DFT results

Within DFT-r2SCAN, monoclinic Ga$_4$NP$_2$As (space group Cm) (+1.5% axial strain in the [001] direction) is found to have an a-axis lattice constant of 12.28 Å, a b-axis lattice constant of 3.718 Å, a length of lattice vector c of 6.564 Å, a mass density of 4.842 g cm⁻³, a mean nearest-neighbour distance of 2.183 Å and a shortest bond length from N to its first coordination sphere of 1.978 Å.
tetragonal TiTaO$_4$ (space group I$\bar{4}$m2) ((001)-plane biaxial strain: -0.8%) was studied in DFT-r2SCAN, where its a-axis lattice constant equals 3.879 Å, its length of lattice vector c equals 9.963 Å, its mass density equals 6.486 g cm⁻³, its mean nearest-neighbour distance equals 1.988 Å, its shortest bond length from Ta to its first coordination sphere equals 1.981 Å and its maximum first-shell bond length around tantalum equals 1.992 Å.